Calculated properties

When a (1 1 0)-oriented AuGeP$_{2}$ surface (space group I-42d) (9.8 Å thick) is calculated with optB88-vdW (remark: doubtful: it includes the strain energy of another functional's geometry), the E$_{surf}$ is 0.7 J m-2.
We ran PBEsol on a neutral vacancy on the P sublattice (site 5 of 5) in Ga$_{6}$NP$_{5}$ (space group P3m1) (periodic cell with 48 atoms) and found that its calculated HOMO-LUMO gap is 0.000 eV.
We ran r2SCAN on Pb incorporated on the Al sublattice (next to 9 Al and 3 Ga) in Ag$_{3}$Ga$_{2}$Al$_{6}$ (space group R-3m) (1 out of 24) and found that its unit-cell edge length a is 2.950 angstrom, its c-axis lattice parameter is 73.86 angstrom, its average bond length at the dopant site (12 nearest neighbors) is 2.990 angstrom and its per-atom volume change ΔV/V$_{0}$ is 2.643 %.
We ran optB88-vdW on the (0001) surface of Pd3S2 (space group R32) (10.3 Å film) (remark: doubtful: it includes the strain energy of another functional's geometry) and found that its E$_{surf}$ is 0.9 J m-2.
We ran rev-vdW-DF2 on a neutral vacancy on the Ta sublattice (site 3 of 3) in Ta$_{3}$WS$_{7}$Se (space group Cm) (pure-element reservoirs, 36-atom supercell) (remark: doubtful: it includes the strain energy of another functional's geometry) and found that its formation energy E$_{f}$ is 5.7 eV.
We ran r2SCAN+SOC on Sr substituting for La (site 1 of 2) in La3TiPd12 (space group P4/mmm) (1 in 6) and found that its electronic density of states near the Fermi level (within about 0.4 eV) is 0.310 states/eV per atom.
When Pb incorporated on the Si sublattice in Hf$_{2}$Si (dihafnium silicide) (space group I4/mcm) (1 out of 8) is calculated with MN15-L, the electronic density of states near the Fermi level (within about 0.4 eV) is 0.417 states/eV per atom.
We ran r2SCAN+SOC on the (11-20) surface of Sc4Au3In (space group R-3m) (12.0 Å film) (remark: doubtful: it includes the strain energy of another functional's geometry) and found that its E$_{surf}$ is 1.1 J m-2.
We ran r2SCAN on a neutral Hf-on-Ti antisite in HfTiInN (space group P-3m1) (32-atom cell, from the pure elements) and found that its formation energy E$_{f}$ is 0.2 eV.
When RuB (ruthenium monoboride) (space group Immm) is calculated with r2SCAN, the unit-cell edge length a is 2.917 angstrom, the lattice constant b is 4.933 angstrom, the c-axis lattice parameter is 5.701 angstrom, the ρ is 9.059 g cm⁻³, the mean nearest-neighbour (NN) spacing is 1.966 angstrom and the shortest nearest-neighbor distance is 1.807 angstrom.
When Cu2TlAlS4 (space group I-4) is calculated with HSE06, the electron effective mass m* is 0.20 m₀.
When iodide of Millon's base (Hg$_{2}$NI) is calculated with DD-RSH-CAM, the calculated band gap E$_{g}$ is 1.9 eV.
We ran optB88-vdW on a neutral vacancy on the Pt sublattice (site 2 of 2) in TaPt$_{2}$S$_{3}$Se$_{3}$ (space group P3m1) (pure-element reservoirs, 36-atom supercell) (remark: doubtful: it includes the strain energy of another functional's geometry) and found that its formation energy E$_{f}$ is 3.4 eV.
When ScAu$_{5}$ (space group C2/m) is calculated with HSE06, the electronic density of states near the Fermi level (within about 0.2 eV) is 0.304 states/eV per atom.
We ran SevenNet-0 (machine-learned potential) on Ca2MgInO (space group P4/mmm) (remark: doubtful: it relaxed to a cell whose proportions differ from the given one's by over 8%) and found that its Voigt–Reuss–Hill shear modulus is 32.74 GPa, its modulus of elasticity (Hill average) is 83.41 GPa, its highest zone-center phonon frequency of the computed cell is 252.7 cm^-1, its mixing enthalpy with respect to Pm-3m Ca$_{3}$InO and Pm-3m Mg$_{3}$InO is -5.880 meV/atom, its Poisson's ratio (Voigt–Reuss–Hill average) is 0.274 and its longitudinal wave velocity of the polycrystalline aggregate is 5.315 km s⁻¹.
We ran HSE06 on Hf incorporated on the Sr sublattice in Sr$_{4}$YSe$_{5}$ (space group I4/m) (1 out of 16) and found that its substitution energy E$_{sub}$ is 3.5 eV.
When Mg4Pd6SnPb (space group C2/m) is calculated with PBEsol, the transverse wave speed c$_{T}$ in a polycrystalline solid is 1.963 km s⁻¹ and the θ$_{D}$ from elastic constants is 258.6 K.
We ran PBEsol+DMFT on LiHFeAsO$_{5}$ (space group P-1) (remark: not the ground state) and found that its largest persistent d-electron local moment in the paramagnet is 4.730 μ_B and its largest instantaneous d-electron local moment is 4.755 μ_B.
When K2NaCdF6 (space group I4/m) is calculated with r2SCAN, the electronic density of states near the Fermi level (within about 0.4 eV) is 0.538 states/eV per atom.
When Ga incorporated on the Si sublattice (site 1 of 2) in La$_{2}$PtAl$_{6}$Si$_{4}$ (space group R-3m) (1 out of 16) is calculated with PBEsol, the electronic density of states near the Fermi level (within about 0.4 eV) is 0.291 states/eV per atom.
When a neutral N-on-As antisite defect (next to 3 Al and 1 In) in InAl$_{2}$N$_{2}$As (space group Cm) (periodic cell with 36 atoms) is calculated with r2SCAN+SOC, the electronic density of states near the Fermi level (within about 0.4 eV) is 0.048 states/eV per atom.
We ran r2SCAN+D3(BJ) on a sheet of MoSSe (space group R3m) (1 monolayer) (remark: doubtful) and found that its EA is 4.6 eV.
We ran r2SCAN on a Cl substitutional on O (Cl_O) in lithium nitrate (LiNO3) (space group C2/c, no. 15) (site fraction 1/18) and found that its total magnetic moment per cell is 1 μ_B and its largest local spin magnetic moment μ$_{spin}$ is 0.311 μ_B.
We ran r2SCAN+rVV10 on ordered W$_{0.75}$Mo$_{0.25}$O$_{2}$ (space group Cm) and found that its electronic density of states near the Fermi level (within about 0.4 eV) is 0.184 states/eV per atom.